Calculations on a 2D sheet of ZrSe2 with LDA yield an ionization potential of 5.66 eV. With LDA, we obtain for a 2D sheet of GeSb2STe3 (remark: doubtful) an ionization potential of 4.60 eV. Calculations on a 2D sheet of ordered MoS1.5Se0.5 (biaxial in-plane strain ε = +1.2%) with r2SCAN (remark: doubtful) yield an ionization potential of 6.06 eV. Calculations on a 2D sheet of GeSb2Se4 with r2SCAN (remark: doubtful) yield an ionization potential of 4.96 eV. Calculations on a 2D sheet of Sb2STe2 (biaxial in-plane strain ε = -1.2%) with r2SCAN yield an ionization potential of 5.34 eV. Calculations on a 2D sheet of AuCl with PBE+D3 yield an ionization potential of 5.69 eV. With LAK, we obtain for a sheet of InSe an ionization potential of 6.19 eV. With PBE0@PBE, we obtain for a sheet of SnO2 an ionization potential of 10.08 eV. Calculations on a 2D sheet of Bi2S3 with LDA yield an ionization potential of 6.08 eV. Calculations on a 2D sheet of SnSe (biaxial in-plane strain ε = +3%) with HSE06 yield an ionization potential of 4.81 eV. Calculations on a 2D sheet of GeSc2Se2Te2 with PBE (remark: doubtful) yield an ionization potential of 5.90 eV. With PBEsol, we obtain for a 2D sheet of InS (in-plane uniaxial ε = +3.2%, ⊥ shortest lattice translation) an ionization potential of 6.30 eV. With PBEsol, we obtain for a 2D sheet of WTe2 (uniaxially strained by +3% along a shortest lattice vector) an ionization potential of 4.80 eV. With PBEsol, we obtain for a 2D sheet of GaGe2SbS5 (remark: doubtful) an ionization potential of 5.61 eV. With r2SCAN+D3(BJ), we obtain for a 2D sheet of ordered Bi2Te1.5Se1.5 (biaxial in-plane strain ε = +1.5%) an ionization potential of 5.96 eV. Calculations on a 2D sheet of ZnBi2Te4 (biaxial in-plane strain ε = +3.6%) with LDA yield an ionization potential of 5.39 eV.